DFT results

monoclinic ordered Ge$_{0.5}$Si$_{2}$Sn$_{0.5}$C$_{2}$ (Cm) | r2SCAN | a-axis length 11.02 Å | b lattice parameter 3.302 Å | c-axis lattice parameter 8.128 Å | density ρ 4.485 g/cm³ | average nearest-neighbor distance 1.972 Å | β (conventional cell) 118.3 °
rhombohedral Hf$_{3}$ZrCN$_{2}$ (R3m), +4.5% uniaxial strain along [11-20], other dimensions held | PBEsol | D(E) averaged from about 0.2 eV below to about 0.2 eV above E$_{F}$ 0.485 states/eV per atom | ΔE vs. the undeformed cell 28.63 meV atom⁻¹ | σ$_{uniaxial}$ (tensile > 0) 15.26 GPa
rhombohedral Ba$_{2}$SBr$_{2}$ (R$\bar{3}$m) | BEEF-vdW | conduction-band effective mass 0.87 m0
tetragonal HfTa$_{2}$WO$_{10}$ (P4), at 10 GPa | r2SCAN | conduction-band effective mass 2.77 m0